{"compound": "Ge2SiC", "space_group": "P3m1", "system": "neutral Si-on-Ge antisite defect (Si_Ge) (next to 3 C and 1 Si), 36-atom cell", "method": "DFT-PBE", "electronic density of states near the Fermi level (within about 0.4 eV) [states/eV per atom]": 0.161}
{"compound": "Si6C5Ge", "space_group": "P1", "system": "N substituting for C (site 3 of 5), 1 in 10", "method": "SCAN", "electronic density of states near the Fermi level (within about 0.4 eV) [states/eV per atom]": 0.116}
{"compound": "HfPtSi2", "space_group": "Pmc2_1", "system": "neutral Si vacancy (V_Si) (next to 4 Hf, 2 Pt and 4 Si), 32-atom cell", "method": "DFT-r2SCAN", "electronic density of states near the Fermi level (within about 0.4 eV) [states/eV per atom]": 0.443}
{"compound": "AlB2-type yttrium diboride", "system": "substitutional La on the Y site (La_Y), 1 in 8", "method": "DFT (LDA)", "electronic density of states near the Fermi level (within about 0.4 eV) [states/eV per atom]": 0.394}
{"compound": "Nb2AlC MAX phase", "system": "neutral C vacancy (V_C), 32-atom cell", "method": "vdW-DF-cx", "electronic density of states near the Fermi level (within about 0.4 eV) [states/eV per atom]": 0.442}
{"compound": "triiron nitride", "space_group": "P6_322", "system": "neutral Fe vacancy (V_Fe), 24-atom cell", "method": "DFT-PBE", "electronic density of states near the Fermi level (within about 0.4 eV) [states/eV per atom]": 0.882, "spin polarization around the Fermi energy [%]": -42.54, "total spin magnetic moment of the cell [μB]": 34.76, "maximum atom-resolved spin moment [μB]": 2.172}
{"compound": "ordered Sn0.25Si0.125Ge0.625", "space_group": "Cm", "method": "DFT-r2SCAN", "electronic density of states near the Fermi level (within about 0.4 eV) [states/eV per atom]": 0.062}
{"compound": "TaMo3", "space_group": "R-3m", "system": "neutral Ta vacancy (V_Ta), 32-atom cell", "method": "optB88-vdW", "electronic density of states near the Fermi level (within about 0.4 eV) [states/eV per atom]": 0.659}
{"compound": "alpha-Ti", "space_group": "P63/mmc", "system": "Hf substituting for Ti, 2.78% Hf", "method": "revPBE", "electronic density of states near the Fermi level (within about 0.4 eV) [states/eV per atom]": 1.171}
{"compound": "orthorhombic platinum monosilicide", "method": "AM05", "electronic density of states near the Fermi level (within about 0.4 eV) [states/eV per atom]": 0.244}
{"compound": "titanium(III) nitride", "space_group": "I4/mmm", "system": "under +3% of biaxial strain in the (001) plane", "method": "DFT (LDA)", "electronic density of states near the Fermi level (within about 0.4 eV) [states/eV per atom]": 0.448}
{"compound": "barium ferroniobate", "space_group": "P4/mmm", "method": "DFT-PBEsol", "remark": "not the ground state", "electronic density of states near the Fermi level (within about 0.4 eV) [states/eV per atom]": 0.229, "spin polarization around the Fermi energy [%]": -37.01, "maximum atom-resolved spin moment [μB]": 3.314}
{"compound": "V2W2MoC3N2", "space_group": "Cm", "method": "r2SCAN+rVV10", "electronic density of states near the Fermi level (within about 0.4 eV) [states/eV per atom]": 0.174}
{"compound": "In3AsSb2", "space_group": "Cmc21", "method": "DFT-r2SCAN", "electronic density of states near the Fermi level (within about 0.4 eV) [states/eV per atom]": 0.312}
{"compound": "Ge3C2", "space_group": "Cm", "system": "substitutional B on the C site (B_C) (site 3 of 4), 25% B", "method": "DFT-PBEsol", "electronic density of states near the Fermi level (within about 0.4 eV) [states/eV per atom]": 0.114}
{"compound": "Pt2Co3Ni3", "space_group": "C2/m", "method": "DFT-PBEsol", "electronic density of states near the Fermi level (within about 0.4 eV) [states/eV per atom]": 1.262, "spin polarization around the Fermi energy [%]": -64.67, "maximum atom-resolved spin moment [μB]": 1.735, "mixing enthalpy with respect to Cmmm PtNi3 and Cmmm PtCo3 [meV per atom]": 0.970}
{"compound": "GeSi3C3Sn", "space_group": "P3m1", "system": "substitutional N on the C site (N_C) (next to 4 Si), 8.33% N", "method": "DFT-r2SCAN", "electronic density of states near the Fermi level (within about 0.4 eV) [states/eV per atom]": 0.143}
{"compound": "Hf3InN4", "space_group": "Pm-3m", "system": "neutral Hf-on-In antisite defect (Hf_In), 32-atom cell", "method": "DFT-r2SCAN", "electronic density of states near the Fermi level (within about 0.4 eV) [states/eV per atom]": 0.275}
{"compound": "Si2CGe", "space_group": "R3m", "system": "substitutional B on the C site (B_C), 1 in 7", "method": "RPBE", "electronic density of states near the Fermi level (within about 0.4 eV) [states/eV per atom]": 0.193}
{"compound": "CoPtPdNi", "space_group": "Pmmm", "system": "substitutional Al on the Ni site (Al_Ni), 25% Al", "method": "DFT-r2SCAN", "electronic density of states near the Fermi level (within about 0.4 eV) [states/eV per atom]": 0.832, "spin polarization around the Fermi energy [%]": -64.27, "total spin magnetic moment of the cell [μB]": 13.16, "maximum atom-resolved spin moment [μB]": 2.213}
{"compound": "ZrTa2C3", "space_group": "P-3m1", "system": "V substituting for Zr, 1 in 4", "method": "optB86b-vdW", "electronic density of states near the Fermi level (within about 0.4 eV) [states/eV per atom]": 0.352}
{"compound": "WAsI", "space_group": "Pm", "method": "rev-vdW-DF2", "electronic density of states near the Fermi level (within about 0.4 eV) [states/eV per atom]": 0.515}
{"compound": "NbV2WSi8", "space_group": "Pmmm", "method": "PW91", "electronic density of states near the Fermi level (within about 0.4 eV) [states/eV per atom]": 0.344}
{"compound": "4H hexagonal metallic silver", "method": "DFT-PBE", "electronic density of states near the Fermi level (within about 0.4 eV) [states/eV per atom]": 0.277}
{"compound": "HfZrTi2Se8", "space_group": "P3m1", "method": "MS2", "electronic density of states near the Fermi level (within about 0.4 eV) [states/eV per atom]": 0.191}
{"compound": "Ge3C", "space_group": "R3m", "system": "neutral C-on-Ge antisite defect (C_Ge) (next to 3 C), 28-atom cell", "method": "DFT-PBE", "electronic density of states near the Fermi level (within about 0.4 eV) [states/eV per atom]": 0.206}
{"compound": "zirconium sulfocarbide MAX phase", "system": "neutral S vacancy (V_S), 32-atom cell", "method": "DFT (LDA)", "electronic density of states near the Fermi level (within about 0.4 eV) [states/eV per atom]": 0.286}
{"compound": "ordered Hf0.8Zr0.2N", "space_group": "C2/m", "method": "LAK", "electronic density of states near the Fermi level (within about 0.4 eV) [states/eV per atom]": 0.296}
{"compound": "ZrScAg6", "space_group": "P-6m2", "method": "DFT-PBEsol", "electronic density of states near the Fermi level (within about 0.4 eV) [states/eV per atom]": 0.740}
{"compound": "Pd3Sb2Se2", "space_group": "C2/m", "method": "PW91", "electronic density of states near the Fermi level (within about 0.4 eV) [states/eV per atom]": 0.342}
{"compound": "MoCrTe4", "space_group": "P-6m2", "system": "neutral Te vacancy (V_Te) (next to 3 Cr), 24-atom cell", "method": "DFT-r2SCAN", "electronic density of states near the Fermi level (within about 0.4 eV) [states/eV per atom]": 0.238, "spin polarization around the Fermi energy [%]": 20.20, "total spin magnetic moment of the cell [μB]": 10.04, "maximum atom-resolved spin moment [μB]": 3.117}
{"compound": "InGa2AsSb2", "space_group": "P3m1", "system": "neutral As interstitial, 24-atom cell", "method": "DFT-PBEsol", "electronic density of states near the Fermi level (within about 0.4 eV) [states/eV per atom]": 0.180}